[DFT (r2SCAN)] amorphous InGaZnO4 of low density (4.75 g/cm³), 8 O atoms (those within 4 Å of the defect) at interstitial H (charge -1; as H on metal; nearest metals Zn at 1.7 Å, In at 1.9 Å, In at 3.4 Å, Zn at 3.5 Å and Ga at 3.5 Å) (remark: not checked against measurements; a learned potential made the glass; usually not the lowest form at this charge; includes a lasting rearrangement of the glass; without the cell's charged background, about 0.2 eV higher per unit of positive charge): mean O 1s ΔBE (initial state, same atoms, defective minus defect-free) = -0.21 eV